DFT results

At the harmonic transition-state theory on rev-vdW-DF2 level, HCOOH(a) → CHOH(a) + O(a) on the Mo(110) facet (remark: this method missed its lab check on barriers) shows a log₁₀ of the forward rate constant kf (s⁻¹) at 200 °C of 9.3, a log₁₀ of the forward rate constant kf (s⁻¹) at 300 °C of 10.0, a log₁₀ of the forward rate constant kf (s⁻¹) at 400 °C of 10.4, a common logarithm of the rate constant of the back reaction in s⁻¹ per site, at 300 °C and unit coverages of -0.9 and a log10 of the fraction of gas-phase collisions with the surface that lead to reaction at 300 °C of 0.0. According to harmonic transition-state theory on rev-vdW-DF2, the reaction Rh(CH2CHCCH2)(Cp)* → Rh(Cp)* + CH2CHCCH2* on Rh(211) (remark: this method missed its lab check on barriers) has a log₁₀ of the forward rate constant kf (s⁻¹) at 200 °C of 12.1, a log₁₀ of the forward rate constant kf (s⁻¹) at 300 °C of 12.2, a log₁₀ of the forward rate constant kf (s⁻¹) at 400 °C of 12.3 and a common logarithm of the rate constant of the back reaction in s⁻¹ per site, at 300 °C and unit coverages of 10.9. At the harmonic transition-state theory on rev-vdW-DF2 level, the reaction Ru(EtCp)(dmpd)* → Ru(cyclo[C(CHCH3)CHCHCHCH])(dmpd)* + H* on Ru(0001) precovered with 7.5 NH per nm² (1.59 nm² cell, dmpd: 2,4-dimethylpentadienyl) (remark: this method missed its lab check on clean surfaces' barriers; may be too fast, as any rise to the separated fragments isn't counted) shows a log₁₀ of the forward rate constant kf (s⁻¹) at 200 °C of 4.8, a log₁₀ of the forward rate constant kf (s⁻¹) at 300 °C of 6.1 and a log₁₀ of the forward rate constant kf (s⁻¹) at 400 °C of 7.0. At the harmonic transition-state theory on optB88-vdW//rev-vdW-DF2 level, the reaction Ir(cod)(Cp)* + O* → Ir(cod)* + cyclo[CH(O)CHCHCHCH]* on Ir(211) (cod: 1,5-cyclooctadiene) (remark: the same calculation in rev-vdW-DF2 missed its lab check on barriers; the path may rise further; a much lower path may exist; only an estimate, as no saddle converged) shows a log10 of the site-normalized forward rate constant in s⁻¹ at unit coverages, 200 °C of -4.7, a log10 of the site-normalized forward rate constant in s⁻¹ at unit coverages, 300 °C of -1.7, a log10 of the site-normalized forward rate constant in s⁻¹ at unit coverages, 400 °C of 0.4 and a common logarithm of the rate constant of the back reaction in s⁻¹ per site, at 300 °C and unit coverages of -24.0.